Simulation summary

Within r2SCAN meta-GGA, SrTaTeO6 (space group P-31c) is found to have a theoretical E_gap of 0.00 eV.
Cr2Pd4Cu3 (space group C2/m) was studied in r2SCAN meta-GGA, where its theoretical E_gap equals 0.00 eV.
Within r2SCAN meta-GGA, Y5IrPd4 (space group P4/mmm) is found to have a theoretical E_gap of 0.00 eV.
Within HSE06 hybrid DFT, C24H26N4O14 (space group P-1) is found to have a theoretical E_gap of 3.63 eV.
lanthanum zirconate (space group C2/m) was studied in HSE06 hybrid DFT, where its theoretical E_gap equals 5.64 eV.
InSe3 (space group P1) was studied in HSE06 hybrid DFT, where its theoretical E_gap equals 0.95 eV.
SrMn3O6 (space group Cc) was studied in HSE06 hybrid DFT, where its theoretical E_gap equals 2.21 eV.
Sr2Ag2USe5 (space group C2/m) was studied in HSE06 hybrid DFT, where its theoretical E_gap equals 1.82 eV.
Within HSE06 hybrid DFT, Rb3Pa2Se5Cl2 (space group I4/mmm) is found to have a theoretical E_gap of 0.00 eV.
Mg2Ga3Al2 (space group P-1) was studied in r2SCAN meta-GGA, where its theoretical E_gap equals 0.00 eV.
SrB2Se6 (space group Cmce) was studied in HSE06 hybrid DFT, where its theoretical E_gap equals 2.35 eV.
Ba2HgBiAs (space group Cmc21) was studied in HSE06 hybrid DFT, where its theoretical E_gap equals 0.06 eV.